Simulation summary

S substituting for N at a c-type threading screw dislocation (TSD) in GaN (P6₃mc) (b = [0001], line direction [0001], lowest-energy core found, one defect every 10.4 Å along the line) was studied in DFT (r2SCAN), where its nearest-neighbor distance of S at the dislocation core, charge state +1 equals 1.7 Å, its net atomic charge of S at the dislocation core from Löwdin population analysis, charge state +1 equals 0.36 e, its distance of the lowest-energy site from the dislocation core centre, charge state +1 equals 0.3 Å and its excess Voronoi cell volume in the defect-free core at its preferred segregation site (charge state +1) equals -3.9 %.
S_Mo at the 71° mixed 1/2⟨111⟩ dislocation in Mo (Im-3m) (1/2⟨111⟩(110) slip system, dislocation line along ⟨111⟩, one defect every 8.1 Å along the dislocation) was studied in DFT-PBEsol, where its nearest-neighbor distance of S at the dislocation core equals 2.32 Å, its Loewdin partial charge of the sulfur atom at the dislocation core equals 0.05 e, its lowest-energy site to core center distance equals 1.1 Å and its excess Voronoi volume of the lowest-energy site, evaluated in the undecorated dislocation core equals -3.4 %.
S_Ru at the prismatic ⟨a⟩ edge dislocation in Ru (P6₃/mmc) (dislocation with 1/3⟨11-20⟩ Burgers vector on the (1-100) slip plane, line sense along [0001], supercell length 8.5 Å per defect along the line) was studied in DFT-PBEsol, where its nearest-neighbor distance of S at the dislocation core equals 2.2 Å, its Loewdin partial charge of the sulfur atom at the dislocation core equals 0.15 e, its lowest-energy site to core center distance equals 2.5 Å and its excess Voronoi volume of the lowest-energy site, evaluated in the undecorated dislocation core equals 11.1 %.
Substitutional S on the C site at the C-core 30° Shockley partial in the basal plane of SiC (P6₃mc) (4H polytype, Burgers vector 1/3⟨1-100⟩, line along ⟨11-20⟩, glide plane (0001), core structure: glide set, with its core atoms paired along the line, one defect per 12.3 Å of line) was studied in DFT (r2SCAN), where its distance between sulfur and its closest atom in the bulk, charge +2 equals 2.18 Å and its q_Löwdin(S), bulk, defect charge +2 equals 0.00 e.